Simulation summary

Calculations on Ba2YRhO6 [Fm-3m, no. 225] with r2SCAN meta-GGA yield a magnetization of 0.16 T and a spin polarisation P(EF) of -100 %. Calculations on Ca4Bi2S [I4/mmm, no. 139] with r²SCAN+rVV10 yield an energy above the hull (EAH) of 64 meV/atom, a cohesive energy Ec of 3.83 eV atom⁻¹, a density ρ of 4.60 g/cm3 and a formation enthalpy with spin-orbit coupling of -1.379 eV atom⁻¹. Calculations on C22H34Cu2I2O4S4 [C2/m, no. 12] with r²SCAN+rVV10 yield an iodine electric field gradient (Vzz) of 33.9 ×10²¹ V/m², an asymmetry parameter of the electric field gradient at I of 0.47, a magnitude of e²qQ/h at the I site of 564 MHz and a position of the highest-frequency peak in the iodine NQR spectrum of 163 MHz. With r2SCAN meta-GGA, we obtain for Zr2CBi [P63/mmc] a density of states at the Fermi level of 0.45 per eV per atom.